Task: estimate the HSE06 result for an O vacancy plus added NH near the interface between amorphous HfO2 and the amorphous SiO2 beneath it (a-HfO2 side of interface 1, d = 1.2 Å) (remark: one site in one model; the passivant doesn't stay bonded at the defect; the defect moves or rebonds away from this site; this method missed its lab check).
Answer: Fermi contact coupling of 17O at the atom carrying the most spin, charge state +4 -37.2 MHz

Q: What does r2SCAN molecular dynamics give for the recoil ejection of Cl from the surface of rearranged form of amorphous SiO2 with free OH, then modified (added HCl: 0.7 per nm²) (kick along the outward normal to the Cl atom, which has 1 Cl-Si bond to the surface and lies 0.33 Å below the highest atom, 1.45 nm² cell at 0 K, one trajectory after a recoil of 6.906 eV) (remark: a learned potential made the glass)?
A: The restoring force on Cl at 104.74 fs is 0.22 eV/Å.

Task: estimate the rev-vdW-DF2 result for solid Fe(C7H6N)(C5H5) (C7H6N has SMILES N#CC[c-]1cccc1) (molecular solid crystallizing in P21/c, primitive cell containing 4 formula units) (remark: this method missed its lab check on differences between like compounds; melting and decomposition are ignored; this method overstates metal-organics' vapor pressures, on average over tenfold; this functional's sublimation energies depend on the pseudopotentials).
Answer: decimal logarithm of the saturated vapour pressure in Pa at 25 °C -1.7, decimal logarithm of the saturated vapour pressure in Pa at 50 °C -0.3, decimal logarithm of the saturated vapour pressure in Pa at 100 °C 1.8, decimal logarithm of the saturated vapour pressure in Pa at 150 °C 3.5 and sublimation temperature at 1 Torr vapor pressure 381 K

Task: estimate the rev-vdW-DF2 result for Ni(Me-amd) adsorbed on Ni/Si-terminated NiSi(010) (axes b < a < c) (Me-amd: N,N'-dimethylacetamidinate).
Answer: d(Ni–N) in the adsorbate 2.04 Å

Q: What does r2SCAN on HSE06 geometries give for fluorine at the oxygen position neighboring lanthanum at the hafnium position (F_O–La_Hf) in orthorhombic HfO2 [#29] (charge +1, spin 1/2, on the O site with 3 Hf at a mean 2.10 Å, about C1 symmetry, nucleus: O with 3 Hf at 2.03 to 2.14 Å, 4.54 Å from the atom with the most spin) (remark: a lower, rearranged state exists; the electron may be partly the host's own; in a test radical the isotropic part was over 25% off the all-electron value)?
A: The ¹⁷O Fermi contact term is -4.29 MHz and the anisotropic part b of the ¹⁷O hyperfine interaction (A∥ = a_iso + 2b) is -4.74 MHz.

Task: estimate the LAK on r2SCAN geometries result for an O atom (neighbours Ga at 1.99 Å (which has 4 O), In at 2.16 Å (5 O), In at 2.20 Å (5 O), In at 2.28 Å (4 O); 3.99 Å from the defect) at an O vacancy (charge 0; the missing O was bonded to 3 In; nearest metals In at 1.7 Å, In at 2.0 Å, In at 2.2 Å, In at 3.2 Å and In at 3.3 Å) in amorphous oxide of In and Ga in the atomic ratio 2:1 (remark: such values missed their lab check; a learned potential made the glass).
Answer: ¹⁷O quadrupolar coupling constant C_Q -3.48 MHz and η (EFG) 0.56

Task: estimate the RPBE//r2SCAN+rVV10 result for the reaction 1/2 H2(g) → H(surface) on Mo(100) surface carrying 2.5 adsorbed hydrogen atoms per nm², with no termination before adsorption (lateral cell area of 0.79 nm²) (remark: r2SCAN+rVV10 missed its lab check; r2SCAN+rVV10's magnetism here may be an artefact).
Answer: mean energy of reaction for building up this coverage from zero -0.64 eV and mean energy change of the reaction on going from 1.3 nm⁻² to this coverage -0.66 eV

Q: What does HSE06 give for an S atom substituting the N of an N dangling bond with two Si back-bonds near the interface of Si3N4 with Si(001) (a-Si3N4 side of interface 1, d = 0.4 Å) (remark: one site in one model; its depth differs with its charge)?
A: The net magnetic moment (spin only) in charge state +2 is 0.00 Bohr magnetons, the d_min of the S atom (bond to N, q = +2) is 1.788 Å and the q_IAO(S), charge state +2 is 0.05 e.

Q: What does TASK give for V_O near the a-ZrO2/a-SiO2 interface (at a depth of 0.3 Å in amorphous SiO2 from interface 2, with 1 Si and 2 Zr nearest neighbors) (remark: one site in one model; includes a wider rearrangement of the stack; the same calculation in HSE06 missed its lab check)?
A: The effective correlation energy U_eff at charge state +1 is -2.34 eV.

Task: estimate the r2SCAN with a full core hole result for an O atom (neighbours Zn at 1.96 Å (which has 5 O), Zn at 2.01 Å (4 O), Zn at 2.09 Å (4 O), In at 2.13 Å (5 O)) in InGaZnO4 (amorphous, quench rate = 3 K/ps) (quenched, defect-free, sample ID 7, 1 eV broadening applied, energy calibrant: measured ZnO peak) (remark: such values missed their lab check; a learned potential made the glass).
Answer: X-ray absorption onset E_onset at the O K edge (0.25 Mb criterion) 532.09 eV, O K-edge XAS centroid (528–548 eV) 538.37 eV, X-ray absorption peak energy E_p (O K edge, 1st of 4 peaks) 534.4 eV, position of the 2nd of 4 oxygen K-edge absorption peaks 537.7 eV, O K-edge XAS peak energy E_peak (3rd of 4) 540.3 eV and X-ray absorption peak energy E_p (O K edge, 4th of 4 peaks) 545.7 eV

Q: What does r2SCAN give for an In atom (with a share of the trapped electrons; neighbours O at 2.12, 2.17 and 2.33 Å; nearest metal Zn at 2.62 Å; 2.9 Å from the defect) at interstitial H (charge -1; as a hydroxyl; nearest metals Zn at 2.5 Å, Ga at 2.7 Å, In at 2.7 Å, Zn at 2.7 Å and In at 2.9 Å) in amorphous In-Ga-Zn-O (In:Ga:Zn = 3:1:1) (remark: such values missed their lab check, which had only other elements; a learned potential made the glass; it may ionize in a larger cell; metals trap two of the electrons, and in HSE06 such forms are almost never as stable as charge +1)?
A: The quadrupole coupling constant C_Q of ¹¹⁵In is -323 MHz and the η (EFG) is 0.59.

Task: estimate the r2SCAN+rVV10//rev-vdW-DF2 result for the reaction Ti(CH3CH(CH3)O)4(g) + 2 Al(N(CH3)2)3(g) → TiAl(s) + AlH(N(CH3)2)2(g) + 4 CH3CHCH2(g) + 4 HCN(g) + 4 CO(g) + 23/2 H2(g) (remark: this method missed its lab check, putting depositions too far uphill).
Answer: ΔE_elec of reaction 26.08 eV, ΔG at 200 °C with each gas at 1 bar 7.93 eV, ΔG at 300 °C with each gas at 1 bar 4.85 eV and ΔG at 400 °C with each gas at 1 bar 1.76 eV

Task: estimate the rev-vdW-DF2 result for HCOOH(ads) → COOH(ads) + H(ads) on the Co(0001) surface (remark: this method missed its lab check; the barrier may be far too high, as the path may not begin at the reactant's lowest pose; the saddle is mainly another motion than the bond's breaking).
Answer: barrier height from the adsorbed reactant to the transition state 0.35 eV and apparent activation energy relative to the gas-phase reactant -0.31 eV

Task: estimate the TASK on r2SCAN geometries result for Fd-3m diamond containing 2.8×10²¹ cm⁻³ of substitutional Sb (1.56% of all C sites) (periodic dopants in charge state q = 0, undoped lattice parameters from r2SCAN, w/o SOC) (remark: not checked against measurements).
Answer: ratio of free-electron concentration to dopant concentration 1

Task: estimate the HSE06 result for beryllium at the aluminum position neighboring lithium at the aluminum position (Be_Al–Li_Al) in wurtzite AlN (charge -1, spin 1, about C1 symmetry, nucleus: Al with 4 N at 1.85 to 1.92 Å, 3.09 Å from the atom with the most spin) (remark: the sign means little, as η is near 1).
Answer: ²⁷Al nuclear quadrupole coupling constant (NQCC) 6.52 MHz and quadrupole asymmetry parameter 0.95

Q: What does r2SCAN give for interstitial copper (Cu_i) in α-Al2O3 (charge state +2, 1 unpaired electron)?
A: The Cu-Al bond length (2 nearest Al atoms) is 2.24 Å and the stretching force constant between copper and each of its 2 nearest aluminum atoms is 9.5 eV/Å².

Task: estimate the rev-vdW-DF2 on r2SCAN+rVV10 geometries result for one Si atom on free-standing graphene with a single C vacancy (remark: r2SCAN+rVV10 missed the one such barrier measured; partly strain, at r2SCAN+rVV10's lattice constant).
Answer: energy at the transition state for passing through, with respect to adsorption on the pristine sheet -6.82 eV

Q: What does rev-vdW-DF2 give for the reaction CH3OH* → CH3O* + H* on Ru(0001) precovered with 2.9 PF3 per nm² (1.02 nm² cell)?
A: The transition-state O–H bond length for the bond being broken is 1.44 Å, the absolute value of the transition-state imaginary frequency, frozen slab is 1135 cm-1, the Q_ads^TS (Bader, net) is -0.33 e and the ZPE correction to the forward barrier is -0.24 eV.

Q: What does RPBE-D3//r2SCAN+rVV10 give for GaN(0001) with three Cl for every four top Ga atoms and adsorbed PH3 (coverage 0.95 per nm², reacted: its P on 1 Ga, Cl came loose from the slab, and in the surface 6 Ga-Cl bonds opened and 2 Ga-Cl bonds formed) (remark: not checked against measurements; the slab has an unscreened polarization field; other products may be lower)?
A: The energy of reactive adsorption from the gas phase, negative for exothermic adsorption is -0.49 eV.

Task: estimate the DD-PBE0 on HSE06 geometries result for molybdenum at the gallium position (Mo_Ga) in monoclinic Ga2O3 (charge +2, spin 1/2, on the Ga site with 6 O at a mean 2.00 Å, about Cs symmetry, nucleus: Ga with 6 O at 1.91 to 2.11 Å, 3.14 Å from the atom with the most spin, mean of 2 alike) (remark: the isotropic part lacks core polarization).
Answer: isotropic hyperfine parameter a(⁶⁹Ga) 125 MHz and ⁶⁹Ga anisotropic hyperfine parameter b (A∥ = a + 2b) 3.41 MHz

Task: estimate the HSE06 result for arsenic on a lattice site neighboring interstitial hydrogen (As_C–H_i) in diamond (C) (total spin moment of 0 μB in the +2 charge state and 1 μB in the +1 charge state) (remark: the pair isn't bound at some charges; the carrier changes its orbital on the way; one vibration describes it poorly; such barriers missed their lab check, and real ones can be far lower).
Answer: classical hole-capture energy barrier from the crossing of the configuration-coordinate curves, initial charge +1 0.35 eV

Task: estimate the r2SCAN+rVV10//rev-vdW-DF2 result for the reaction Rh(C2H4)2(Cp)* → Rh(C2H4)2* + (Cp)* on Rh(111) precovered with 5.1 H per nm² (1.57 nm² cell) (remark: the same calculation in rev-vdW-DF2 missed its lab check on clean surfaces' barriers; the path may rise further; only an estimate, as no saddle converged; the slab's lower magnetic state isn't used).
Answer: barrier height from the adsorbed reactant to the transition state 0.73 eV

Q: What does rev-vdW-DF2 give for a single Pt atom adsorbed on the Cl-passivated Si(100)-2×1 surface with one Cl per dimer atom (remark: the same calculation in r2SCAN+rVV10 missed its lab check on barriers; the adatom is metastable, as it's lower once it enters or rearranges the surface; it may sink or react before it hops)?
A: The minimum activation energy for surface diffusion by hopping is 0.379 eV and the second-lowest directional hopping barrier for surface diffusion is 0.954 eV.

Task: estimate the r2SCAN result for Ta migration by the interstitial mechanism in hexagonal La2O3 [P-3m1] (path: the lowest for long-range travel within one plane, charge +2) (remark: a rival form or path lies close; the supercell may bias an open shell's anisotropy; a doubtful electronic state; not checked against measurements).
Answer: migration energy E_m at ΔV/V_0 = -1.5% (hydrostatic) 2.387 eV, migration energy E_m at ΔV/V_0 = +1.5% (hydrostatic) 2.037 eV, E_m at +2% biaxial (001) in-plane strain 2.019 eV, migration energy at -1% strain under uniaxial stress along [100], most favorable orientation 2.185 eV and migration energy at +1% strain under uniaxial stress along [100], most favorable orientation 2.150 eV